PBEsol on HSE06 geometries gives the C_{Si}–H_{i} pair in low quartz (SiO2) (charge 0, spin 1/2, about C1 symmetry, nucleus: H with 1 O at 0.96 Å, part of the defect, 2.52 Å from the atom with the most spin) (remark: this charge is never the stable one) an isotropic ¹H hyperfine coupling a of 0.12 MHz, an axial ¹H hyperfine coupling b (A∥ = a + 2b) of 2.50 MHz and a net spin on the atom (in its Voronoi cell) of 0.008 electrons.

HSE predicts that the point defect H_{i} in theta-Al2O3 [C2/m, #12] (charge 0, spin 1/2, about Cs symmetry, nucleus: H with 1 O at 1.52 Å, part of the defect and with the most spin) (remark: this charge is never the stable one) has an isotropic ¹H hyperfine coupling a of 950 MHz, an axial ¹H hyperfine coupling b (A∥ = a + 2b) of 8.05 MHz, a net spin on the atom (in its Voronoi cell) of 0.540 electrons, a net s spin on the atom (in its PAW sphere) of 0.248 electrons and a net p spin on the atom (in its PAW sphere) of 0.008 electrons.

PBEsol on HSE06 geometries predicts that the H_{i}–N_{i} pair in 2H-AlN (charge -1, spin 1/2, about Cs symmetry, nucleus: H with 1 N at 1.01 Å, part of the defect, 2.81 Å from the atom with the most spin) (remark: this charge is never the stable one) has an isotropic ¹H hyperfine coupling a of 71.7 MHz, an axial ¹H hyperfine coupling b (A∥ = a + 2b) of -7.60 MHz and a net spin on the atom (in its Voronoi cell) of 0.064 electrons.

HSE predicts that the point defect H_{i} in c-Si (charge 0, spin 1/2, about D3d symmetry, nucleus: H with 2 Si at 1.62 Å, part of the defect, 1.62 Å from the atom with the most spin) (remark: this charge is never the stable one; probably depends on the cell's size) has an isotropic ¹H hyperfine coupling a of -42.9 MHz, an axial ¹H hyperfine coupling b (A∥ = a + 2b) of 10.6 MHz, a net spin on the atom (in its Voronoi cell) of 0.065 electrons, a net s spin on the atom (in its PAW sphere) of -0.010 electrons and a net p spin on the atom (in its PAW sphere) of 0.006 electrons.